First-principles data

## clean diamond(001)-2×1, neutral Al atom on C's site, 1.01 nm² cell
r2SCAN+rVV10 results
remark: its electronic state is in doubt
Bader charge of Al in the fifth subsurface layer: 2.41 e
Bader charge of the Al atom (in the ninth atomic layer): 2.41 e